First-principles data

compound & functional & remark & thermal conductivity (Allen-Feldman, 300 K) [W/m-K] & thermal diffusivity α at 300 K [mm²/s] \\
\hline
amorphous Ge30Sb8Se35Te27 & r2SCAN+rVV10 & a learned potential made the glass; this method failed its lab check; its conductivities tend to be low & 0.138 & 0.109 \\
amorphous Zn66Hf17Sn17 oxide & r2SCAN+rVV10 & a learned potential made the glass; this method failed its lab check; its conductivities tend to be low & 0.814 & 0.299 \\
amorphous Ge17Te83 & r2SCAN+rVV10 & a learned potential made the glass; this method failed its lab check; its conductivities tend to be low & 0.127 & 0.113 \\
amorphous (Al2O3)0.432(HfO2)0.4(La2O3)0.168 & r2SCAN+rVV10 & a learned potential made the glass; this method failed its lab check; its conductivities tend to be low & 0.854 & 0.361 \\
amorphous (ZnO)0.454(Al2O3)0.22(In2O3)0.199(SnO2)0.128 & r2SCAN+rVV10 & a learned potential made the glass; this method failed its lab check; its conductivities tend to be low & 0.744 & 0.300 \\
amorphous Si0.78Y0.22O0.374N1.011 & r2SCAN+rVV10 & a learned potential made the glass; this method failed its lab check; its conductivities tend to be low & 0.980 & 0.471 \\
amorphous (Nb2O5)0.611(Ta2O5)0.159(TiO2)0.23 & r2SCAN+rVV10 & a learned potential made the glass; the cells have voids; this method failed its lab check; its conductivities tend to be low & 0.753 & 0.353 \\
amorphous As5Sb60Se35 & r2SCAN+rVV10 & a learned potential made the glass; this method failed its lab check; its conductivities tend to be low & 0.179 & 0.135 \\
amorphous Ge49Sb18Se33 & r2SCAN+rVV10 & a learned potential made the glass; this method failed its lab check; its conductivities tend to be low & 0.204 & 0.139 \\
amorphous (SiO2)0.936(P2O5)0.064 & r2SCAN+rVV10 & a learned potential made the glass; this method failed its lab check; its conductivities tend to be low & 0.940 & 0.553 \\
amorphous (La2O3)0.379(SiO2)0.621 & r2SCAN+rVV10 & a learned potential made the glass; this method failed its lab check; its conductivities tend to be low & 0.616 & 0.304 \\
amorphous Sb43Te57 & r2SCAN+rVV10 & a learned potential made the glass; this method failed its lab check; its conductivities tend to be low & 0.160 & 0.139 \\
amorphous Si0.52Y0.21Mg0.17Al0.1O1.218N0.305 & r2SCAN+rVV10 & a learned potential made the glass; this method failed its lab check; its conductivities tend to be low & 0.961 & 0.437 \\
amorphous La46Hf36Si18 oxide & r2SCAN+rVV10 & a learned potential made the glass; this method failed its lab check; its conductivities tend to be low & 0.692 & 0.314 \\
amorphous (La2O3)0.235(TiO2)0.407(HfO2)0.358 & r2SCAN+rVV10 & a learned potential made the glass; this method failed its lab check; its conductivities tend to be low & 0.773 & 0.330 \\
amorphous Ge36Si27Te37 & r2SCAN+rVV10 & a learned potential made the glass; this method failed its lab check; its conductivities tend to be low & 0.181 & 0.134 \\